First-principles data

DyCu4Ag [F-43m] was studied in r²SCAN, where its V_zz(Dy) equals 0.00 ×10²¹ V/m², its V_zz(Cu) equals -3.92 ×10²¹ V/m², its EFG asymmetry parameter η at the Cu site equals 0.00, its magnitude of e²qQ/h at the Cu site equals 20.9 MHz, its highest NQR transition frequency for Cu equals 10.4 MHz and its V_zz(Ag) equals 0.00 ×10²¹ V/m².
KNa2P [Pmmn] was studied in r2SCAN+rVV10, where its V_zz(K) equals -0.87 ×10²¹ V/m², its EFG asymmetry parameter η at the K site equals 0.50, its magnitude of e²qQ/h at the K site equals 1.27 MHz, its highest NQR transition frequency for K equals 0.663 MHz, its V_zz(Na) equals 2.18 ×10²¹ V/m² and its EFG asymmetry parameter η at the Na site equals 0.13.
defect chalcopyrite ZnAl2Se4 was studied in r²SCAN, where its V_zz(Zn) equals 0.72 ×10²¹ V/m², its EFG asymmetry parameter η at the Zn site equals 0.00, its magnitude of e²qQ/h at the Zn site equals 2.14 MHz, its highest NQR transition frequency for Zn equals 0.641 MHz, its V_zz(Se) equals -15.8 ×10²¹ V/m² and its EFG asymmetry parameter η at the Se site equals 0.26.
Within r²SCAN, ordered Ta2In0.5Al0.5C [P-6m2] is found to have a V_zz(In) of -18.6 ×10²¹ V/m², an EFG asymmetry parameter η at the In site of 0.00, a magnitude of e²qQ/h at the In site of 347 MHz, a highest NQR transition frequency for In of 57.9 MHz, a V_zz(Al) of -4.07 ×10²¹ V/m² and an EFG asymmetry parameter η at the Al site of 0.00.
Within r²SCAN, HfPd5Ge [P4/mmm] is found to have a V_zz(Hf) of -0.98 ×10²¹ V/m², an EFG asymmetry parameter η at the Hf site of 0.00, a magnitude of e²qQ/h at the Hf site of 79.6 MHz, a highest NQR transition frequency for Hf of 17.1 MHz, a V_zz(Ge) of 1.29 ×10²¹ V/m² and an EFG asymmetry parameter η at the Ge site of 0.00.
Na4ScPu3S8 [R-3m] was studied in r²SCAN, where its V_zz(Sc) equals 0.21 ×10²¹ V/m², its EFG asymmetry parameter η at the Sc site equals 0.00, its magnitude of e²qQ/h at the Sc site equals 1.11 MHz and its highest NQR transition frequency for Sc equals 0.238 MHz.
MgCdInCl5 [C2/c] was studied in r2SCAN+rVV10, where its V_zz(Mg) equals -0.67 ×10²¹ V/m², its EFG asymmetry parameter η at the Mg site equals 0.52, its magnitude of e²qQ/h at the Mg site equals 3.22 MHz, its highest NQR transition frequency for Mg equals 0.922 MHz, its V_zz(Cd) equals -5.56 ×10²¹ V/m² and its EFG asymmetry parameter η at the Cd site equals 0.38.
MgRh3B2 [P6/mmm] was studied in r²SCAN, where its V_zz(Mg) equals -0.13 ×10²¹ V/m², its EFG asymmetry parameter η at the Mg site equals 0.00, its magnitude of e²qQ/h at the Mg site equals 0.607 MHz, its highest NQR transition frequency for Mg equals 0.182 MHz, its V_zz(Rh) equals -3.77 ×10²¹ V/m² and its EFG asymmetry parameter η at the Rh site equals 0.04.
Within r²SCAN, MoCr4Ir [F-43m] is found to have a V_zz(Mo) of -0.09 ×10²¹ V/m², an EFG asymmetry parameter η at the Mo site of 0.00, a magnitude of e²qQ/h at the Mo site of 0.047 MHz, a highest NQR transition frequency for Mo of 0.014 MHz, a V_zz(Cr) of -2.07 ×10²¹ V/m² and an EFG asymmetry parameter η at the Cr site of 0.08.
Within r²SCAN, layered LiRhO2 is found to have a V_zz(O) of -3.51 ×10²¹ V/m², an EFG asymmetry parameter η at the O site of 0.00, a magnitude of e²qQ/h at the O site of 2.17 MHz and a highest NQR transition frequency for O of 0.651 MHz.
Within r²SCAN, Ag2HgZnF6 [P21/c] is found to have a V_zz(Ag) of -3.42 ×10²¹ V/m², an EFG asymmetry parameter η at the Ag site of 0.73, a V_zz(Zn) of -0.45 ×10²¹ V/m², an EFG asymmetry parameter η at the Zn site of 0.65, a magnitude of e²qQ/h at the Zn site of 1.34 MHz and a highest NQR transition frequency for Zn of 0.375 MHz.
YAlC [Cmcm] was studied in r2SCAN+rVV10, where its V_zz(C) equals -0.96 ×10²¹ V/m² and its EFG asymmetry parameter η at the C site equals 0.77.
PdPtGe2 [P21/m] was studied in r²SCAN, where its V_zz(Pd) equals 2.67 ×10²¹ V/m², its EFG asymmetry parameter η at the Pd site equals 0.33, its magnitude of e²qQ/h at the Pd site equals 42.7 MHz and its highest NQR transition frequency for Pd equals 12.5 MHz.
Sc2TiCu [P4/mmm] was studied in r²SCAN, where its V_zz(Sc) equals -0.80 ×10²¹ V/m², its EFG asymmetry parameter η at the Sc site equals 0.00, its magnitude of e²qQ/h at the Sc site equals 4.26 MHz, its highest NQR transition frequency for Sc equals 0.913 MHz, its V_zz(Ti) equals -0.67 ×10²¹ V/m² and its EFG asymmetry parameter η at the Ti site equals 0.00.
ScPt4Zn3 [I4/mmm] was studied in r²SCAN, where its V_zz(Sc) equals -2.41 ×10²¹ V/m², its EFG asymmetry parameter η at the Sc site equals 0.00, its magnitude of e²qQ/h at the Sc site equals 12.8 MHz and its highest NQR transition frequency for Sc equals 2.74 MHz.
Within r²SCAN, AlOF [P21/c] is found to have a V_zz(Al) of -2.21 ×10²¹ V/m², an EFG asymmetry parameter η at the Al site of 0.29, a magnitude of e²qQ/h at the Al site of 7.84 MHz, a highest NQR transition frequency for Al of 2.32 MHz, a V_zz(O) of -4.64 ×10²¹ V/m² and an EFG asymmetry parameter η at the O site of 0.39.
K2SrCdF6 [P21/c] was studied in r²SCAN, where its V_zz(K) equals -1.34 ×10²¹ V/m², its EFG asymmetry parameter η at the K site equals 0.60, its magnitude of e²qQ/h at the K site equals 1.95 MHz, its highest NQR transition frequency for K equals 1.03 MHz, its V_zz(Sr) equals 1.65 ×10²¹ V/m² and its EFG asymmetry parameter η at the Sr site equals 0.47.
Within r2SCAN+U, BaSrYWO6 [P-1] is found to have a V_zz(Ba) of -3.25 ×10²¹ V/m², an EFG asymmetry parameter η at the Ba site of 0.78, a magnitude of e²qQ/h at the Ba site of 18.5 MHz, a highest NQR transition frequency for Ba of 10.2 MHz, a V_zz(Sr) of -6.09 ×10²¹ V/m² and an EFG asymmetry parameter η at the Sr site of 0.44.
Within r2SCAN+rVV10, C8H7BrClNO [P21/c] is found to have a V_zz(Cl) of 35.1 ×10²¹ V/m², an EFG asymmetry parameter η at the Cl site of 0.12, a magnitude of e²qQ/h at the Cl site of 69.4 MHz and a highest NQR transition frequency for Cl of 34.8 MHz.
Within r²SCAN, ZrTi6Sb6 [P6/mmm] is found to have a V_zz(Zr) of -9.27 ×10²¹ V/m², an EFG asymmetry parameter η at the Zr site of 0.00, a magnitude of e²qQ/h at the Zr site of 39.4 MHz, a highest NQR transition frequency for Zr of 11.8 MHz, a V_zz(Ti) of -4.87 ×10²¹ V/m² and an EFG asymmetry parameter η at the Ti site of 0.70.
Within r²SCAN, Ag2TeO5 [Cc] is found to have a V_zz(Te) of 10.9 ×10²¹ V/m² and an EFG asymmetry parameter η at the Te site of 0.17.
CaRhBi2 [Cmcm] was studied in r2SCAN+rVV10, where its V_zz(Ca) equals -2.13 ×10²¹ V/m², its EFG asymmetry parameter η at the Ca site equals 0.81, its magnitude of e²qQ/h at the Ca site equals 2.10 MHz, its highest NQR transition frequency for Ca equals 0.419 MHz, its V_zz(Rh) equals 3.33 ×10²¹ V/m² and its EFG asymmetry parameter η at the Rh site equals 0.30.
Within r2SCAN+U, SrV10O15 [Cmce] is found to have a V_zz(Sr) of -4.35 ×10²¹ V/m², an EFG asymmetry parameter η at the Sr site of 0.03, a magnitude of e²qQ/h at the Sr site of 32.1 MHz and a highest NQR transition frequency for Sr of 5.35 MHz.
Y3Ru2Ag [P4/mmm] was studied in r²SCAN, where its V_zz(Ru) equals 3.33 ×10²¹ V/m², its EFG asymmetry parameter η at the Ru site equals 0.00, its magnitude of e²qQ/h at the Ru site equals 37.0 MHz, its highest NQR transition frequency for Ru equals 11.1 MHz, its V_zz(Ag) equals -3.82 ×10²¹ V/m² and its EFG asymmetry parameter η at the Ag site equals 0.00.